InAuSe$_2$ in P3m1; MACE-MPA-0 (machine-learned potential); average volume per atom 30 Å3/atom
Al$_3$B$_5$N$_8$ in Pmm2, pressure: 1.5 GPa; rev-vdW-DF2; average volume per atom 10 Å3/atom
ordered Sn$_{0.2}$Si$_{0.8}$C in Imm2, (001)-plane biaxial strain: -1.5%; PET-OMAD-S (machine-learned potential); average volume per atom 11 Å3/atom
AlGa$_3$InN$_5$ in Cm, +1% [100] uniaxial strain; GFN1-xTB (tight binding); average volume per atom 14 Å3/atom